Within r2SCAN, Cr3NiB6 (Amm2) is found to have a largest magnetic moment from the spin density integrated over an atomic sphere of 1.90 Bohr magnetons.
Ba₃Mo₂O₉Zn (C2, no. 5) was studied in r2SCAN+U, where its largest magnetic moment from the spin density integrated over an atomic sphere equals 0.49 Bohr magnetons and its energy of the most stable non-altermagnetic spin configuration with respect to the most stable altermagnetic one equals -23 meV per magnetic atom.
Within r2SCAN, Ti5CrIr4 (P4/mmm) is found to have a largest magnetic moment from the spin density integrated over an atomic sphere of 1.12 Bohr magnetons.
LiNa₃O₆Ru₂ (C2/m, no. 12) was studied in r2SCAN, where its largest magnetic moment from the spin density integrated over an atomic sphere equals 1.12 Bohr magnetons.